Computed values

MoHfN₂ in P-6m2 / DFT (r2SCAN) / density of states within about 0.2 eV of the Fermi level: 0.417 states/eV per atom / mean Fermi velocity: 4.483 10⁵ m/s
GaFe₂N₃ in Imm2 / RPBE / density of states within about 0.2 eV of the Fermi level: 0.556 states/eV per atom
NbZrC₂ in R-3m, (11-20) surface plane, 6.4 Å film / DFT (r2SCAN) / density of states within about 0.2 eV of the Fermi level: 0.393 states/eV per atom
L12 PdFe₃, (111) surface plane, 6.5 Å film / revPBE / density of states within about 0.2 eV of the Fermi level: 1.367 states/eV per atom / spin polarisation near the Fermi level: -67.83 % / largest spin moment on one atom: 2.923 μB
Hg₂MgLi₄Ge in R3m, (11-20) surface plane, 11.4 Å film / r2SCAN+SOC / density of states within about 0.2 eV of the Fermi level: 0.256 states/eV per atom
indium (In), (001)-oriented slab, about 12 Å thick, with Mg for the outermost In / DFT-PBEsol (remark: doubtful) / density of states within about 0.2 eV of the Fermi level: 0.416 states/eV per atom
ordered Ta₀.₅Nb₀.₅C in C2/m, (100) surface plane, 22.4 Å film / DFT-PBE (remark: doubtful) / density of states within about 0.2 eV of the Fermi level: 0.341 states/eV per atom
ordered Si₀.₅Sn₀.₅ in Cm / AM05 / density of states within about 0.2 eV of the Fermi level: 0.061 states/eV per atom
MoWTaP₃ in P3m1, (11-20) surface plane, 9.7 Å film / DFT (r2SCAN) / density of states within about 0.2 eV of the Fermi level: 0.611 states/eV per atom
PtScMgSi in P6₃mc / DFT-PBEsol / density of states within about 0.2 eV of the Fermi level: 0.294 states/eV per atom
ordered W₀.₅Mo₀.₅ in Cmmm / DFT-PBE / density of states within about 0.2 eV of the Fermi level: 0.545 states/eV per atom
2H-TaS2 in P63/mmc / DFT (r2SCAN) / density of states within about 0.2 eV of the Fermi level: 0.719 states/eV per atom
TiZrSe₂Te₂ in Pm, 2D slab, 2 layers / PBE+D3(BJ) (remark: doubtful) / density of states within about 0.2 eV of the Fermi level: 0.291 states/eV per atom
ZrTa2C3 in P-3m1, (10-10) surface, 11.1 Å film / WC / density of states within about 0.2 eV of the Fermi level: 0.280 states/eV per atom
Cu₂YGe₂ in I4/mmm, (100) surface plane, 6.0 Å film / DFT-PBEsol / density of states within about 0.2 eV of the Fermi level: 0.561 states/eV per atom
Ag₂Sr in Imma / DFT-PBE / density of states within about 0.2 eV of the Fermi level: 0.361 states/eV per atom